Simulation summary

- monoclinic HfO2 in P21/c, Ca on Hf's site next to La on Hf's site: HSE06 (remark: shallow levels aren't counted) lowest stable charge -3 e
- α-quartz SiO2 in P3_221, C–Li complex (C_O–Li_i): HSE06 (remark: shallow levels aren't counted) lowest stable charge -1 e
- ordered Hf0.5Zr0.5O2 in Pc, Ga–Sc complex (GaHf–ScHf), ordered alloy: HSE06 (remark: Ga_Hf–Sc_Hf(-4) can rearrange into a lower defect; some electrons of Ga_Hf–Sc_Hf(-4) may be the host's own; the host may rearrange around Ga_Hf–Sc_Hf(-4); shallow levels aren't counted) lowest stable charge -4 e
- hexagonal GaN, Sc–F complex (Sc_Ga–F_i): HSE06 (remark: Sc_Ga–F_i can rearrange into a lower defect; shallow levels aren't counted) lowest stable charge -1 e